First-principles data

PBEsol on HSE06 geometries run on 2H-AlN, Sc_{Al}-V_{N} pair, charge -1, spin 1, about Cs symmetry, nucleus: N with 4 Al at 1.90 to 1.93 Å, 2.95 Å from the atom with the most spin finished: ¹⁴N Fermi contact hyperfine constant = 10.9 MHz, axial part b of the ¹⁴N hyperfine interaction (A∥ = a_iso + 2b) = 0.98 MHz, ¹⁴N nuclear quadrupole coupling constant = 0.37 MHz, net unpaired spin inside the atomic Voronoi polyhedron = 0.056 electrons